First-principles data

We ran HSE06 hybrid DFT on a P dopant on a Ga site (PGa) in GaAs (charge +1, spin 1/2, about C3v symmetry, nucleus: As with 1 P at 2.42 Å and 3 Ga at 2.50 Å, 3.96 Å from the atom with the most spin) and found that its eQV_zz/h at the ⁷⁵As nucleus is 154 MHz, its EFG asymmetry parameter η is 0.00, its Voronoi atomic spin population ρ is 0.087 electrons, its s-projected spin magnetization within the atom's PAW sphere is 0.003 electrons and its atomic p spin population ρp (PAW sphere) is 0.040 electrons.